Ta₆FeAs₂ (space group P6̄2m, no. 189) / r2SCAN / 5d-projected electron count per Ta site in the occupied bands: 4.1 / centre of gravity of the occupied Ta 5d states with respect to the Fermi energy: -2.91 eV / 3d-projected electron count per Fe site in the occupied bands: 6.9 / centre of gravity of the occupied Fe 3d states with respect to the Fermi energy: -2.51 eV / 4s-projected electron count per As site in the occupied bands: 1.4 / centre of gravity of the occupied As 4s states with respect to the Fermi energy: -13.20 eV
Sc6InAl3 (space group P21/m) / r2SCAN / 3p-projected electron count per Al site in the occupied bands: 2.5 / centre of gravity of the occupied Al 3p states with respect to the Fermi energy: -2.22 eV
MgV4S8 (space group F-43m) / r2SCAN / 3d-projected electron count per V site in the occupied bands: 3.7 / occupied V 3d band center relative to the valence band maximum: -2.13 eV / 3p-projected electron count per S site in the occupied bands: 4.7 / occupied S 3p band center relative to the valence band maximum: -2.92 eV
ScTi₃N₄ (space group Cmmm, no. 65) / r2SCAN / 3d-projected electron count per Sc site in the occupied bands: 1.6 / centre of gravity of the occupied Sc 3d states with respect to the Fermi energy: -4.44 eV / 3d-projected electron count per Ti site in the occupied bands: 2.4 / centre of gravity of the occupied Ti 3d states with respect to the Fermi energy: -3.99 eV / 2p-projected electron count per N site in the occupied bands: 4.2 / centre of gravity of the occupied N 2p states with respect to the Fermi energy: -5.14 eV
LaPd₃Rh₄O₁₂ (space group Im3̄, no. 204) / r2SCAN / 5d-projected electron count per La site in the occupied bands: 1.1 / centre of gravity of the occupied La 5d states with respect to the Fermi energy: -4.28 eV / 4f-projected electron count per La site in the occupied bands: 0.2 / centre of gravity of the occupied La 4f states with respect to the Fermi energy: -2.85 eV / 4d-projected electron count per Pd site in the occupied bands: 8.4 / centre of gravity of the occupied Pd 4d states with respect to the Fermi energy: -2.15 eV
MgRhAu₂ (space group I4/mmm, no. 139) / r2SCAN / 4d-projected electron count per Rh site in the occupied bands: 8.7 / centre of gravity of the occupied Rh 4d states with respect to the Fermi energy: -1.63 eV / 5d-projected electron count per Au site in the occupied bands: 9.8 / centre of gravity of the occupied Au 5d states with respect to the Fermi energy: -4.70 eV
ZnAl2S4 (space group P-42m) / r2SCAN / 3d-projected electron count per Zn site in the occupied bands: 10 / occupied Zn 3d band center relative to the valence band maximum: -5.95 eV / 3p-projected electron count per Al site in the occupied bands: 1.6 / 3p-projected electron count per S site in the occupied bands: 4.9 / occupied S 3p band center relative to the valence band maximum: -2.28 eV
NiAs (space group P6̄m2, no. 187) / r2SCAN / 3d-projected electron count per Ni site in the occupied bands: 8.8 / centre of gravity of the occupied Ni 3d states with respect to the Fermi energy: -2.38 eV / 4s-projected electron count per As site in the occupied bands: 1.7 / centre of gravity of the occupied As 4s states with respect to the Fermi energy: -11.83 eV / 4p-projected electron count per As site in the occupied bands: 3.6 / centre of gravity of the occupied As 4p states with respect to the Fermi energy: -4.55 eV
Mg₇Sn (space group P6̄m2, no. 187) / r2SCAN / 5s-projected electron count per Sn site in the occupied bands: 1.9 / centre of gravity of the occupied Sn 5s states with respect to the Fermi energy: -7.52 eV / 5p-projected electron count per Sn site in the occupied bands: 4.1 / centre of gravity of the occupied Sn 5p states with respect to the Fermi energy: -2.99 eV
AgCu₃S₃ (space group R3̄, no. 148) / r2SCAN / 4d-projected electron count per Ag site in the occupied bands: 9.8 / centre of gravity of the occupied Ag 4d states with respect to the Fermi energy: -3.64 eV / 3d-projected electron count per Cu site in the occupied bands: 9.6 / centre of gravity of the occupied Cu 3d states with respect to the Fermi energy: -2.55 eV / 3p-projected electron count per S site in the occupied bands: 4.9 / centre of gravity of the occupied S 3p states with respect to the Fermi energy: -3.81 eV
La₂FePdSi₄ (space group Amm2, no. 38) / r2SCAN / 4d-projected electron count per Pd site in the occupied bands: 9.2 / centre of gravity of the occupied Pd 4d states with respect to the Fermi energy: -3.96 eV / 3p-projected electron count per Si site in the occupied bands: 2.9 / centre of gravity of the occupied Si 3p states with respect to the Fermi energy: -3.41 eV
Sr₄HgTl₃ (space group I4/mmm, no. 139) / r2SCAN / 5d-projected electron count per Hg site in the occupied bands: 10 / centre of gravity of the occupied Hg 5d states with respect to the Fermi energy: -7.47 eV / 6s-projected electron count per Tl site in the occupied bands: 1.7 / centre of gravity of the occupied Tl 6s states with respect to the Fermi energy: -6.48 eV / 6p-projected electron count per Tl site in the occupied bands: 2.8 / centre of gravity of the occupied Tl 6p states with respect to the Fermi energy: -1.09 eV
PtCuZn₄ (space group C2/m, no. 12) / r2SCAN / 5d-projected electron count per Pt site in the occupied bands: 9.4 / centre of gravity of the occupied Pt 5d states with respect to the Fermi energy: -3.67 eV / 3d-projected electron count per Cu site in the occupied bands: 9.8 / centre of gravity of the occupied Cu 3d states with respect to the Fermi energy: -3.32 eV / 3d-projected electron count per Zn site in the occupied bands: 10 / centre of gravity of the occupied Zn 3d states with respect to the Fermi energy: -7.84 eV
NiInZrSe₃ (space group Cmcm, no. 63) / r2SCAN / 4p-projected electron count per Se site in the occupied bands: 4.6 / centre of gravity of the occupied Se 4p states with respect to the Fermi energy: -3.64 eV
B₆H₁₀ (space group Cmc2₁, no. 36) / r²SCAN+rVV10 / 2p-projected electron count per B site in the occupied bands: 2.4 / occupied B 2p band center relative to the valence band maximum: -3.85 eV / 1s-projected electron count per H site in the occupied bands: 0.8 / occupied H 1s band center relative to the valence band maximum: -4.18 eV
BiGeF₅ (space group P1, no. 1) / r2SCAN / 6s-projected electron count per Bi site in the occupied bands: 1.9 / occupied Bi 6s band center relative to the valence band maximum: -7.88 eV / 6p-projected electron count per Bi site in the occupied bands: 1.0 / occupied Bi 6p band center relative to the valence band maximum: -4.60 eV / 4s-projected electron count per Ge site in the occupied bands: 1.7 / occupied Ge 4s band center relative to the valence band maximum: -3.30 eV
Sr₂Pt₃AuGa₄ (space group P4̄m2, no. 115) / r2SCAN / 5d-projected electron count per Pt site in the occupied bands: 9.1 / centre of gravity of the occupied Pt 5d states with respect to the Fermi energy: -3.42 eV / 5d-projected electron count per Au site in the occupied bands: 9.6 / centre of gravity of the occupied Au 5d states with respect to the Fermi energy: -5.20 eV / 4s-projected electron count per Ga site in the occupied bands: 1.4 / centre of gravity of the occupied Ga 4s states with respect to the Fermi energy: -6.61 eV
CrWMoO6 (space group P-31c) / r²SCAN+U / 3d-projected electron count per Cr site in the occupied bands: 4.1 / occupied Cr 3d band center relative to the valence band maximum: -2.87 eV / 5d-projected electron count per W site in the occupied bands: 3.0 / occupied W 5d band center relative to the valence band maximum: -5.90 eV / 4d-projected electron count per Mo site in the occupied bands: 4.0 / occupied Mo 4d band center relative to the valence band maximum: -2.90 eV
BaPtBiAs (space group Cmcm, no. 63) / r²SCAN+rVV10 / 6p-projected electron count per Bi site in the occupied bands: 3.8 / centre of gravity of the occupied Bi 6p states with respect to the Fermi energy: -2.65 eV / 4s-projected electron count per As site in the occupied bands: 1.8 / centre of gravity of the occupied As 4s states with respect to the Fermi energy: -11.27 eV / 4p-projected electron count per As site in the occupied bands: 3.8 / centre of gravity of the occupied As 4p states with respect to the Fermi energy: -3.79 eV
La6C2NF3 (space group C2/m) / r2SCAN / 5d-projected electron count per La site in the occupied bands: 1.8 / centre of gravity of the occupied La 5d states with respect to the Fermi energy: -2.31 eV / 4f-projected electron count per La site in the occupied bands: 0.2 / centre of gravity of the occupied La 4f states with respect to the Fermi energy: -2.37 eV / 2p-projected electron count per C site in the occupied bands: 3.0 / centre of gravity of the occupied C 2p states with respect to the Fermi energy: -1.88 eV
Sc3I7Cl (space group Cm) / r²SCAN+rVV10 / 3d-projected electron count per Sc site in the occupied bands: 1.7 / centre of gravity of the occupied Sc 3d states with respect to the Fermi energy: -3.71 eV / 5p-projected electron count per I site in the occupied bands: 5.3 / centre of gravity of the occupied I 5p states with respect to the Fermi energy: -3.83 eV / 3p-projected electron count per Cl site in the occupied bands: 5.4 / centre of gravity of the occupied Cl 3p states with respect to the Fermi energy: -6.30 eV
Fr₃KF₄ (space group Cmmm, no. 65) / r2SCAN / 3p-projected electron count per K site in the occupied bands: 6.0 / occupied K 3p band center relative to the valence band maximum: -10.90 eV / 2p-projected electron count per F site in the occupied bands: 5.8 / occupied F 2p band center relative to the valence band maximum: -0.76 eV
ScGaO3 (space group P63/mmc) / r2SCAN / 2p-projected electron count per O site in the occupied bands: 5.0 / occupied O 2p band center relative to the valence band maximum: -2.24 eV
VCrAlC (space group P6₃mc, no. 186) / r2SCAN / 3d-projected electron count per V site in the occupied bands: 3.9 / centre of gravity of the occupied V 3d states with respect to the Fermi energy: -2.55 eV / 3d-projected electron count per Cr site in the occupied bands: 5.1 / centre of gravity of the occupied Cr 3d states with respect to the Fermi energy: -2.62 eV / 3p-projected electron count per Al site in the occupied bands: 2.3 / centre of gravity of the occupied Al 3p states with respect to the Fermi energy: -3.53 eV